Calculated properties

1. cubic antiperovskite Ca₃GeO (No. 221): BEEF-vdW polycrystalline longitudinal sound velocity 6.063 km s⁻¹, vt (polycrystal) 3.861 km s⁻¹, Debye temperature derived from elastic moduli 453.8 K
2. EuNiSi2 (Cmcm), (001) surface, 6.0 Å film: CHGNet 0.3.0 (machine-learned potential) (remark: not the ground state) specific surface energy 0.91 J/m^2
3. Ti3Ni4 (R-3), Sc substituting for Ni (14-fold site), 1 in 16: r2SCAN+SOC density of states within about 0.4 eV of the Fermi energy 0.935 states/eV per atom
4. (100) tetragonal TaIrNiZn surface (No. 119), 5.8 Å slab: GGA-PBEsol theoretical energy band gap 0.00 eV
5. rhombohedral Ba₂Pt₆GaGe (No. 166): r²SCAN density of states within about 0.4 eV of the Fermi energy 0.369 states/eV per atom
6. (110) tetragonal Ti₄TaRu₅ surface (No. 123), 4.3 Å slab: r2SCAN+SOC (remark: doubtful) density of states within about 0.2 eV of the Fermi energy 0.618 states/eV per atom
7. Sc6GeSe2S3 (C2/m), Hf substituting for Sc (site 2 of 2), 1 in 18: r²SCAN lattice parameter along the a axis 6.543 Å, unit-cell edge length b 11.34 Å, lattice constant c 6.550 Å, average distance from the dopant site to its 6 nearest neighbors 2.668 Å, atomic volume change ΔΩ/Ω0 -0.196 %
8. (100) tetragonal Pd₈Au surface (No. 139), 8.3 Å slab: r²SCAN specific surface energy 1.77 J/m^2